First-principles data

K2GeAs2 [#72]
functional: r2SCAN
bulk modulus: 22 GPa

InZr2Te4 [#10]
functional: PBEsol
bulk modulus: 28 GPa

D03 FeCo3
functional: r2SCAN
bulk modulus: 204 GPa

Ba3Pd6Pb5 [Immm]
functional: PBEsol
bulk modulus: 63 GPa

Sc2Hf3Ge4 [#14]
functional: r2SCAN
bulk modulus: 118 GPa

Sc2NiS [#166]
functional: r2SCAN
bulk modulus: 97 GPa

Pr3Cu4Si4 [Immm]
functional: r2SCAN
bulk modulus: 103 GPa

Th3PN3 [#148]
functional: r2SCAN
bulk modulus: 108 GPa

Nb2SnB [#194]
functional: r2SCAN+rVV10
bulk modulus: 165 GPa

La3HfSb5 [#193]
functional: r2SCAN
bulk modulus: 62 GPa

SnS2 [Pa-3]
functional: r2SCAN+rVV10
bulk modulus: 88 GPa
expt.: SnS2 (P-3m1): bulk modulus 27.9 GPa

HgBeS2 [I-42d]
functional: r2SCAN
bulk modulus: 76 GPa